AuBi₂Cu₃Sn₂ (P3m1)
functional: HSE
DOS near E_F (about ±0.4 eV): 0.363 states/eV per atom

Mo₂Se₇Ta₂Te (Pm), neutral Se-on-Mo antisite (next to 5 Se and 1 Te), 24-atom cell
functional: r2SCAN+SOC
DOS near E_F (about ±0.4 eV): 0.401 states/eV per atom

hexagonal Ge₅Y₃ (P6̄2c), Lu replacing Y, 1 in 12
functional: GGA-PBEsol
DOS near E_F (about ±0.4 eV): 0.307 states/eV per atom

Ca₂GaInNP (Imm2)
functional: AM05
DOS near E_F (about ±0.4 eV): 0.194 states/eV per atom